Simulation summary

Calculations on SnPt2O6 in C2/m with rVV10 (remark: doubtful) yield an effective mass of electrons of 0.95 m₀.

With PBEsol, we obtain for CaZnSn in Cmcm an a of 4.588 Å, a unit-cell edge length b of 7.900 Å, a unit-cell parameter c of 7.800 Å, a mass density of 5.267 g/cc, an average nearest-neighbor distance ⟨dNN⟩ of 2.850 Å and a mean separation ⟨d⟩ between calcium and its 12 closest neighbors of 3.283 Å.

In the lab, In2O3 (Ia-3) shows a band gap of 2.6 eV (cubic, indirect, forbidden). Calculations on bixbyite In2O3 in Ia-3 with LDA yield a theoretical max. energy gap near EF of 0.959 eV and a theoretical gap between the highest occupied and lowest unoccupied levels of 0.959 eV.

With LDA, we obtain for Ga-site Pb (PbGa) (site 2 of 3) in In3Ga3SeTe5 in Cm (1-in-9 replacement) (remark: doubtful: it includes the strain energy of another functional's geometry) a substitution energy E_sub of 1.02 eV.